Computed values

compound, space group, system, method, result
Ca2Ni2O5, "P4/mmm, #123", "biaxial ε∥ = +1.2%, (110) plane", HSEsol, E_strained − E_unstrained 3.118 meV per atom; ⟨σ∥⟩ (tension positive) 3.884 GPa
Nb3WFe2, P4/mmm, spins alternating (110) planes, PBEsol, volume per atom 14.8 A^3/atom
ZnCu2Ag, P4/mmm, -, PET-OMat-S (machine-learned potential), single-crystal elastic constant C44 59.99 GPa; VRH Poisson's ratio 0.358; longitudinal wave speed cL in a polycrystal 4.256 km/s; transverse sound velocity vt of the polycrystalline aggregate 1.999 km/s; Debye temperature (elastic) 278.5 K
MgCdS2, "P4/mmm, #123", -, MACE-MPA-0 (machine-learned potential), single-crystal elastic constant C44 36.48 GPa; VRH Poisson's ratio 0.290; longitudinal wave speed cL in a polycrystal 5.436 km/s; transverse sound velocity vt of the polycrystalline aggregate 2.957 km/s; Debye temperature (elastic) 364.7 K